{"formula": "Zn2GaBi5", "sg": "Cm", "case": "(110) slab", "xc": "r2SCAN+rVV10", "surface energy [J/m2]": 0.49}
{"formula": "CaMg2Pt3", "sg": "P6/mmm", "case": "(0001) surface", "xc": "r2SCAN meta-GGA", "surface energy [J/m2]": 1.07}
{"formula": "CaNiGa4", "sg": "Cmcm", "case": "(112) slab, spin polarization neglected", "xc": "r2SCAN meta-GGA", "surface energy [J/m2]": 1.02}
{"formula": "Fe7InN2", "sg": "Fm-3m", "case": "(111) slab", "xc": "r2SCAN meta-GGA", "surface energy [J/m2]": 1.42}
{"formula": "Ta2V3Si", "sg": "P63/mmc", "case": "(10-11) slab", "xc": "r2SCAN meta-GGA", "surface energy [J/m2]": 2.79}
{"formula": "Lu3SbO7", "sg": "Cmcm", "case": "(110) slab", "xc": "r2SCAN meta-GGA", "surface energy [J/m2]": 1.40}
{"formula": "Nb3Tc", "sg": "Fm-3m", "case": "(331) surface", "xc": "r2SCAN meta-GGA", "surface energy [J/m2]": 2.76}
{"formula": "HT-TbTiGe", "case": "(001) slab", "xc": "r2SCAN meta-GGA", "surface energy [J/m2]": 0.89}